DFT results

## cubic TlNaRb2Br6 in Fm-3m, No. 225
r²SCAN+rVV10 results
CBM effective mass: 0.32 m_0